Computed values

HSE06 run on Y2RuFe3(10-10) slab (P63/mmc), t_film = 13.1 Å (remark: doubtful: it includes the strain energy of another functional's geometry) finished: γ_surf = 1.13 J/m2
rev-vdW-DF2 run on Sc3Zr(11-20) slab (P-6m2), t_film = 9.8 Å (remark: doubtful: it includes the strain energy of another functional's geometry) finished: γ_surf = 1.47 J/m2
PET-OMat-S (machine-learned potential) run on MnRu5Al4 (P4/mmm) finished: softest optical mode frequency at q = 0 (negative if unstable) = 82.57 1/cm
r2SCAN run on TaP (I41md), neutral Al interstitial (Al_{i}), 36-atom simulation cell, P-rich chemical potentials (remark: doubtful) finished: E_f = 3.62 eV
PBEsol run on Y3Al (Pm-3m), (311) surface, 8.5 Å film finished: γ_surf = 1.26 J/m2
HSE06 run on Au8Sn (I4/mmm) (remark: doubtful) finished: near-Fermi-level density of states (DOS, window half-width ≈ 0.2 eV) = 0.236 states/eV per atom
r2SCAN run on Sc3Ru2Ir(110) slab (P4/mmm), t_film = 9.0 Å finished: average distance from each atom to its closest neighbor = 2.716 angstrom, height difference between the highest and lowest nuclei in the film = 6.830 angstrom, smallest interatomic separation = 2.688 angstrom
PBEsol run on KTlI2 (R-3m), Pb at the Tl position (Pb_{Tl}), 1-in-7 replacement (remark: doubtful: the moment doesn't fit the electron count, so bands are partly filled on this k-mesh) finished: total magnetization of the cell = 0.507 Bohr magnetons, largest on-site spin moment = 0.190 Bohr magnetons
HSE06 run on D024 TiPt3 (P63/mmc), Ag substituting for Ti (site 1 of 2), 1 in 8 (remark: doubtful: it includes the strain energy of another functional's geometry) finished: ΔE_sub = 4.63 eV
HSE12 run on ordered Mg0.5Cd0.25Hg0.25Se (P1) finished: computed widest DOS gap near the Fermi level E_F = 2.256 eV, computed electronic gap between occupied and empty levels = 2.256 eV
N12 run on cubic GdNiSb finished: largest on-site spin moment = 6.712 Bohr magnetons
PBEsol run on In7P3As3Sb (Imm2), neutral Sb on the P site (Sb_{P}) (site 2 of 3), 28-atom simulation cell, with respect to the elemental phases finished: E_f = 0.43 eV
r2SCAN+rVV10 run on AgCu5Zn4(110) slab (P4/mmm), t_film = 4.2 Å (remark: doubtful: the cells may differ in a second way, such as a distortion that only some of them made, so their differences needn't come from the stated change) finished: γ_surf = 1.45 J/m2
DD-r2SCANH run on ordered In0.25Ga0.375Al0.375P (Pm) finished: computed widest DOS gap near the Fermi level E_F = 2.326 eV, computed electronic gap between occupied and empty levels = 2.326 eV
HSE06 run on Ga4N3As (Pmn21), neutral Ga vacancy (V_{Ga}) (site 2 of 4), 32-atom simulation cell, with respect to the elemental phases (remark: doubtful: it includes the strain energy of another functional's geometry) finished: E_f = 5.12 eV
PET-OMat-S (machine-learned potential) run on La2CoGe2 (C2/m) finished: bulk modulus B_0 = 68 GPa
GW (G0W0 from r2SCAN) run on K2NiF4-type Ca2SiO4 (I4/mmm), Pb at the Si position (Pb_{Si}), 1-in-5 replacement finished: computed widest DOS gap near the Fermi level E_F = 5.306 eV, computed electronic gap between occupied and empty levels = 5.306 eV
HSE06 run on Au8Ag3Al2(010) slab (Cmmm), t_film = 7.5 Å (remark: doubtful: it includes the strain energy of another functional's geometry) finished: γ_surf = 1.08 J/m2
PET-OMat-S (machine-learned potential) run on Nb2VCr (C2) (remark: doubtful) finished: bulk modulus B_0 = 181 GPa
HSE06 run on In3Al3PAs5 (Pm) finished: computed widest DOS gap near the Fermi level E_F = 1.439 eV, computed electronic gap between occupied and empty levels = 1.439 eV
PET-OMAD-S (machine-learned potential) run on ordered Hf0.5Ti0.5N(11-20) slab (P63/mmc), t_film = 6.1 Å finished: γ_surf = 2.59 J/m2
PBEsol+D3 run on ordered Mg0.2Cd0.8Se, film, in (010) orientation,, t_film ≈ 9 Å, surface ∥ parent {110}_cubic finished: computed VBM–CBM gap = 1.64 eV
WC run on BaYPt2P2(11-20) slab (P-3m1), t_film = 10.3 Å finished: near-Fermi-level density of states (DOS, window half-width ≈ 0.2 eV) = 0.513 states/eV per atom
r2SCAN run on NbWMo2 (P4/mmm), neutral W vacancy (V_{W}), 32-atom simulation cell, with respect to the elemental phases finished: E_f = 4.64 eV
PBEsol run on TaIr2Cu(100) slab (I4/mmm), t_film = 4.0 Å finished: γ_surf = 3.05 J/m2
PBEsol run on Y5N(11-20) slab (R-3m), t_film = 3.5 Å finished: work function Φ = 2.96 eV
r2SCAN+SOC run on YPd2Si (Pnma), (100) surface, 3.6 Å film finished: work function Φ = 3.95 eV
r2SCAN run on CaPb(110) slab (P4/mmm), t_film = 5.0 Å finished: γ_surf = 0.49 J/m2
MACE-MPA-0 (machine-learned potential) run on Mn2Ni3Si (P63/mmc), Al at the Si position (Al_{Si}), 1-in-6 replacement finished: ΔE_sub = 0.37 eV
BEEF-vdW run on ordered PbS0.75Te0.25 (Cm), neutral H interstitial (H_{i}), simulation box of 32 atoms finished: computed widest DOS gap near the Fermi level E_F = 0.287 eV, computed electronic gap between occupied and empty levels = 0.000 eV
HSE06 run on Sr2Ca2Bi2S (I4/mmm) (remark: doubtful: it includes the strain energy of another functional's geometry) finished: E_f = -1.40 eV per atom
MACE-MPA-0 (machine-learned potential) run on Ag2CdSnS2Se2 (C2), neutral interstitial Sn (Sn_{i}), 32-atom simulation cell, with respect to the elemental phases finished: E_f = 0.81 eV